compound & system & functional & remark & transition level below conduction band (-1/-2) [eV] \\
\hline
interstitial O$_2$ in a-InGaZnO$_4$ & at a site beside a void where it rests at charge 0 as a triplet O2 molecule, with O bonded to no metal, and O bonded to no metal & r2SCAN meta-GGA & a learned potential made the glass; not checked against measurements, and a related check on crystals missed; one site in one model & 0.10 \\